[r2SCAN+rVV10] Re(0001)–ZnO(10−10) interface: interlayer distance at the interface = 1.41 Å
[r2SCAN+rVV10] Pd(001)–LaGaO3(120) interface: interlayer distance at the interface = 1.61 Å
[r2SCAN+rVV10] Pt(111)–Bi2O3(010) interface: interlayer distance at the interface = 2.16 Å
[r2SCAN+rVV10] Au(111)–Y2Si2O7(111) interface: interlayer distance at the interface = 2.33 Å
[r2SCAN+rVV10] Pt(111) on In2O3(0001) (corundum structure): interlayer distance at the interface = 2.23 Å
[r2SCAN+rVV10] Ru(0001)–ZrSiO4(101) interface: interlayer distance at the interface = 2.20 Å
[r2SCAN+rVV10] Ir(111)–LaOBr(001) interface: interlayer distance at the interface = 3.03 Å
[r2SCAN+rVV10] Cr(110)–α-cristobalite-type SiO2(001) interface: interlayer distance at the interface = 1.37 Å
[r2SCAN+rVV10] Ag(111)–La2SiO5(100) interface: interlayer distance at the interface = 2.59 Å
[r2SCAN+rVV10] RuAl(110)–Sr-ended SrHfO3(101) interface: interlayer distance at the interface = 2.24 Å
[r2SCAN+rVV10] V(110)–SrO(001) interface: interlayer distance at the interface = 2.41 Å
[r2SCAN+rVV10] Re(0001)–MgWO4(010) interface: interlayer distance at the interface = 2.17 Å